compound; space group; system; functional; remark; result
(0 0 1) YScSb surface; P4/nmm; top layer Y, then Sb; r²SCAN; -; isotropic part of the surface stress tensor (positive for tension) 0.4 N/m
(1 0 -1) Sr2Cu2ZrS5 surface; C2/m; top layer Cu, then S, from the bulk band edges; r²SCAN; -; E_vac − E_VBM 4.72 eV
(1 1 0) MgB2O4 surface; C2/c; top layer O, then B, from the bulk band edges; r²SCAN; -; E_vac − E_VBM 7.81 eV
ZnSe; -; diffusion of interstitial W, zinc-blende, q=+3, unpaired electrons: 3; HSE; this method missed its lab check; three-dimensional diffusion barrier 1.56 eV
wurtzite GaN; P63mc; substitutional Li impurity at the Ga site adjacent to a substitutional Mg impurity at the Ga site; r²SCAN; the host may rearrange around Li_Ga–Mg_Ga(0); acceptor ionization energy (0/−1) 0.15 eV
CdS; P63mc; vacancy on the S sublattice, at (0, 0, 0.19), Wyckoff 2a; DD-RSH-CAM; -; "charge-state transition level (+2/0) referenced to the VBM 1.70 eV; charge-state transition level (+2/0) under the CBM 1.07 eV"
(1 0 0) RuRhGa2 surface; Fm-3m; top layer a half layer of Ga, then RuRh; r²SCAN; -; workfunction 4.67 eV
NaLaGa4S8; Fddd; Ga on La's site, site 8b at 0.12 0.12 0.62; r²SCAN with HSE06 band edges; further charges may be stable; "charge-state transition level (+4/+2) referenced to the VBM 0.25 eV; charge-state transition level (+4/+2) under the CBM 2.97 eV; charge-state transition level (+2/0) referenced to the VBM 0.90 eV; charge-state transition level (+2/0) under the CBM 2.32 eV; acceptor ionization energy (0/−1) 1.77 eV; charge-state transition level (0/−1) under the CBM 1.45 eV"